Calculations on a free film of body-centred tetragonal (P42/mnm) ZnO (bare, surface-energy model (bulk + surface energies only)) with LDA on r²SCAN+rVV10 geometries (remark: the same calculation in r2SCAN+rVV10 missed its lab check; rough under about 2 nm) yield a thickness below which it is more stable than the wurtzite (P63mc) phase (at that phase's density) of 1.4 nm.

With rev-vdW-DF2, we obtain for the reaction Ni(EtCp)2(g) + 1/2 [Al(N(CH3)2)3]2(g) → NiAl(s) + 2 cyclo[C(CHCH3)CHCHCHCH](g) + 3/2 HN(CH3)2(g) + 3/2 CH3NCH2(g) + H2(g) (remark: this method missed its lab check, putting depositions too far uphill) a ΔE_rxn (electronic) of 3.59 eV, a Gibbs free energy of reaction at 200 °C and 1 bar partial pressure of each gas of -0.32 eV, a Gibbs free energy of reaction at 300 °C and 1 bar partial pressure of each gas of -1.04 eV and a Gibbs free energy of reaction at 400 °C and 1 bar partial pressure of each gas of -1.75 eV.

With r²SCAN ΔSCF on r²SCAN+rVV10 geometries, we obtain for a C atom (in C4H10AlO; bonded to 3 H and Al) of the adsorbed product of the step O-H* + AlMe2(OiPr) → O-AlMe(OiPr)* + CH4 on hydroxylated hexagonal La₂O₃(0001) (10.0 OH/nm²) (at a coverage of 0.83/nm²) (remark: not checked against measurements; one of several forms of this termination; the surface is metastable, as it has a lower form; the product may have lower forms; a little less sure, as it converged slowly) a C 1s BE shift from the gas-phase DMAI value for C with bonds to 3 H and Al of -1.93 eV and a screening contribution to the C 1s CLS vs. C bonded to 3 H and Al in gas-phase dimethylaluminum isopropoxide of -1.00 eV.

With G0W0@ωB97X-D3(BJ)//ωB97X-D3(BJ), we obtain for gaseous WO2Me2 (name: dimethyldioxotungsten) (remark: not checked against measurements) an ionization energy of occupied level 1, counted from the highest, degenerate levels grouped of 11.0 eV, an ionization energy of occupied level 2, counted from the highest, degenerate levels grouped of 11.2 eV, an ionization energy of occupied level 3, counted from the highest, degenerate levels grouped of 12.1 eV, an ionization energy of occupied level 4, counted from the highest, degenerate levels grouped of 12.5 eV, an ionization energy of occupied level 5, counted from the highest, degenerate levels grouped of 12.9 eV and an ionization energy of occupied level 6, counted from the highest, degenerate levels grouped of 13.4 eV.